| Compound | Space group | Case | Functional | Result |
|---|---|---|---|---|
| AgAuW16 | C2/m, #12 | - | r²SCAN | crystallographic density Dx 18.59 g/cm^3; avg. NN distance rNN 2.708 angstrom; unit cell dimension a 10.06 angstrom; length of lattice vector b 9.541 angstrom; unit cell dimension c 6.375 angstrom; β (conventional cell) 108.5 deg |
| Cd2HfN4Zr | Imma, #74 | ordered, space group Imma, 46% unlike pairs | r²SCAN | crystallographic density Dx 8.951 g/cm^3; avg. NN distance rNN 2.281 angstrom; unit cell dimension a 6.592 angstrom; length of lattice vector b 6.630 angstrom; unit cell dimension c 9.348 angstrom |